Simulation summary

formula & space group & case & method & remark & result \\
\hline
PdNi$_{2}$Se$_{2}$ (palladium nickel selenide) & C2/m & nickel-site magnesium, 1 out of 16 & PBEsol & - & DOS within ~0.4 eV of E$_{F}$ 0.714 states/eV per atom \\
Fr$_{2}$TaCl$_{6}$ (francium tantalum chloride) & Fm$\bar{3}$m & chlorine-site sulfur, 1 out of 24 & HSE06 & doubtful: the cells may be in different spin or electronic states, so their differences needn't come from the stated change & DOS within ~0.4 eV of E$_{F}$ 0.490 states/eV per atom \\
Zr-Ta-Ir compound ZrTaIr$_{2}$ & P4/mmm & neutral iridium-on-zirconium antisite, supercell of 32 atoms & PBEsol & - & DOS within ~0.4 eV of E$_{F}$ 0.736 states/eV per atom \\
Ca-Mg-Ga compound Ca$_{5}$MgGa$_{2}$ & Fmmm & neutral gallium-on-calcium antisite (14-fold site), supercell of 32 atoms & HSE12 & - & DOS within ~0.4 eV of E$_{F}$ 0.558 states/eV per atom \\
Ta-Nb-Au compound Ta$_{3}$Nb$_{2}$Au & P4/mmm & neutral niobium-on-gold antisite, supercell of 24 atoms & LDA & - & DOS within ~0.4 eV of E$_{F}$ 0.942 states/eV per atom \\
Ti-Zn-Ga compound Ti$_{4}$ZnGa$_{11}$ & P4mm & titanium-site hafnium (site 2 of 4), 12.5% Hf doping & r2SCAN & - & DOS within ~0.4 eV of E$_{F}$ 0.277 states/eV per atom \\
Nb-Ir-Zn compound NbIrZn & P$\bar{6}$2m & - & HSE06 & - & DOS within ~0.4 eV of E$_{F}$ 0.574 states/eV per atom \\
Ag-Cu-Zn compound Ag$_{3}$CuZn$_{12}$ & P4/mmm & silver-site mercury (site 2 of 2), 16.7% Hg doping & r2SCAN+rVV10 & doubtful: the k-mesh, or the interpolation on it, may be too coarse & DOS within ~0.4 eV of E$_{F}$ 0.276 states/eV per atom \\
Zr-Ta-Ir compound ZrTaIr$_{6}$ & P4/mmm & neutral iridium-on-zirconium antisite, supercell of 32 atoms & HSE06 & - & DOS within ~0.4 eV of E$_{F}$ 0.412 states/eV per atom \\
Ti-V-Mo-Co compound TiVMoCo & P4mm & - & HSE06 & - & DOS within ~0.4 eV of E$_{F}$ 0.523 states/eV per atom \\
LaMnGe (lanthanum manganese germanide) & P4/nmm & neutral manganese-on-lanthanum antisite, supercell of 24 atoms & HSEsol & doubtful: the result may owe much to the strain of another method's geometry & DOS within ~0.4 eV of E$_{F}$ 0.464 states/eV per atom; spin polarization near the Fermi level -42.62 % \\
Nb$_{3}$TiCN$_{3}$ & Pm$\bar{3}$m & carbon-site sulfur, 1 out of 4 & AM05 & - & DOS within ~0.4 eV of E$_{F}$ 0.423 states/eV per atom \\
Ta-V-Mo compound TaVMo$_{6}$ & P4/mmm & - & HSE06 & - & DOS within ~0.4 eV of E$_{F}$ 0.406 states/eV per atom \\
ZrCuSiP & P4/nmm & neutral Si vacancy, 32-atom cell & r2SCAN & doubtful & DOS within ~0.4 eV of E$_{F}$ 0.209 states/eV per atom \\
CoNi$_{5}$S$_{8}$ (cobalt nickel sulfide) & I$\bar{4}$m2 & neutral vacant sulfur site (next to 4 Ni), supercell of 28 atoms & vdW-DF2 & - & DOS within ~0.4 eV of E$_{F}$ 0.571 states/eV per atom \\
ScBiSe (scandium bismuth selenide) & P4/nmm & - & MS-PBEl & - & DOS within ~0.4 eV of E$_{F}$ 0.513 states/eV per atom \\